At the DFT (r2SCAN) level, Hf on Zr's site next to a vacancy of Zr in monoclinic ZrO2 [P21/c] (remark: Hf_Zr–v_Zr can rearrange into a lower defect) shows a metastable (2−/3−) triple acceptor level above the valence band of 1.29 eV and a metastable (3−/4−) transition level above the valence band of 1.05 eV.
At the r2SCAN+rVV10 level, the (001) surface of Cd4Te3S [Pmm2] (ending in half a plane of Cd over 2 Te, from the bulk band edges) shows an ionization potential of 5.2 eV.
According to hybrid DFT (HSE06), antisite oxygen on the nitrogen sublattice adjacent to a hydrogen interstitial defect in Si2N2O [Cmc21] has a metastable (+/0) donor level above the valence band of 0.47 eV, a metastable (+/0) donor level below the conduction band of 6.14 eV, a metastable (0/−) acceptor level above the valence band of 6.60 eV and a metastable (0/−) acceptor level below the conduction band of 0.00 eV.
According to hybrid DFT (HSE06), a manganese interstitial defect in diamond cubic Si (remark: shallow levels aren't counted) has a q_max (most positive stable charge) of 2 e and a lowest stable q of 0 e.
According to DFT (r2SCAN), Sr2GeO4(111) surface [Fddd] (Sr termination above O) has an E_surf of 0.7 J m-2.
At the DFT (r2SCAN) level, a neutral titanium vacancy in ordered Hf0.5Ti0.5O2 [P1] (1a site (0.0, 0.38, 0.24), Ti-rich conditions) shows a change in net magnetic moment of 0.0 μ_B.
At the hybrid DFT (HSE06) level, Li3As(0001) surface [P63/mmc] (Li termination above LiAs, from the bulk band edges) shows an ionization potential of 3.3 eV.
At the r2SCAN with HSE06 band edges level, S on O's site in xenotime YPO4 [I41/amd] (in the growth that favours it most) (remark: further charges may be stable) shows a defect formation energy at mid-gap of 1.91 eV.
According to DFT (r2SCAN), SnP2O7(100) surface [P-1] (2 O termination above O) has an occupied surface-state energy relative to the VBM of 1.20 eV, a bulk CBM minus lowest unoccupied surface-state energy of 1.33 eV and an azimuthally averaged tensile surface stress of 1.3 N/m.
At the hybrid DFT (HSE06) level, Pb(AsF6)F(011) surface [P-1] (PbF termination above F, from the bulk band edges) shows an ionization potential of 8.9 eV.
According to r2SCAN with HSE06 band edges, an oxygen vacancy in fergusonite LuTaO4 [C2/c] (8f site at (0.25, 0.47, 0.22)) has a ZPL position for hole capture by a center of charge +1 of 3.53 eV, a Franck-Condon shift dFC for capture of a hole by a center of charge +1 of 1.40 eV, an average phonon energy for hole capture in charge state +1 of 43 meV, a HR factor S, lower limit (h⁺ capture, charge state +1) of 32.2, a classical barrier height Eb for nonradiative h⁺ capture at q = +1 of 0.81 eV and a PL peak position for radiative hole capture by the +1 charge state of 2.13 eV.
At the DFT (r2SCAN) level, Nb2GeSiSb2(001) surface [P-4m2] (Sb termination above Nb) shows a Δz of surface Sb (positive away from the slab center) of 0.06 angstrom.
At the r2SCAN with HSE06 band edges level, a silicon vacancy in Li4Ca2MgSi2N6 [C2/m] (in the growth regime where the defect forms most readily) shows a defect formation energy at mid-gap of 3.77 eV.
At the r2SCAN+rVV10 level, WS2 [P-6m2] shows an energy per unit area required to peel a layer from the bulk of 20.0 meV/Å^2, an E_exf per atom of 58 meV/atom, an exfoliation energy for a more favorable stacking order of 22.7 meV/Å^2 and an ionisation energy of the monolayer of 5.96 eV.
At the DFT (r2SCAN) level, Sn migration by the interstitial mechanism in AlAs (zinc-blende, charge 0) shows a ΔEm for three-dimensional migration of 0.82 eV.
According to r2SCAN+rVV10 with HSE06 band edges, the bromine self-interstitial in CuAlBr4 [P-42c] has a (0/−) acceptor level above the valence band of 1.75 eV and a (0/−) acceptor level below the conduction band of 2.23 eV.